## interstitial N near the interface of amorphous SiO2 on amorphous InGaZnO4, 1.8 Å into the amorphous InGaZnO4 from interface 2, bonded to 1 Ga + 2 O at charge +3, bonded to 1 In + 1 O + 1 Si + 1 Zn at charge -1
HSE06 hybrid DFT results
remark: one site in one model; one charge is only metastable; the glass itself may hold the carrier; includes a wider rearrangement of the stack; its depth differs with its charge; this method missed its lab check
E$_t$ − E$_v$ (0/-1), a-InGaZnO$_4$: 3.17 eV
energy from the 0/-1 transition level up to the amorphous InGaZnO$_4$ CBM: -0.55 eV
E$_t$ − E$_v$ (0/-1), a-SiO$_2$: 4.33 eV
energy from the 0/-1 transition level up to the amorphous SiO$_2$ CBM: 3.14 eV

## gas-phase dissociative electron attachment e⁻ + BMe2(SiMe3) → BMe(SiMe3) + CH3⁻
PBE0-D3(BJ)//ωB97X-D3(BJ) results
remark: not checked against measurements
thermochemical onset at 0 K: 4.21 eV

## monoclinic ZrO$_2$, $\mathrm{Ge_{Zr}}$–$\mathrm{C_{O}}$ center, charge -1, spin 1/2, on the O site with 4 Zr at a mean 2.21 Å, about C1 symmetry, nucleus: Zr with 6 O at 2.07 to 2.29 Å and 1 C at 2.50 Å, 2.5 Å from the atom with the most spin
PBEsol on HSE06 geometries results
remark: this charge is never the stable one
e²qQ/h (⁹¹Zr): -26.0 MHz
local spin population from Voronoi analysis: 0.012 electrons

## Pd on Ni's site in amorphous Ni55W45, mean over sites
PBEsol on r2SCAN geometries results
remark: not checked against measurements; a learned potential made the glass
energy of substitution with Pd and Ni chemical potentials taken from the bulk elements: 0.42 eV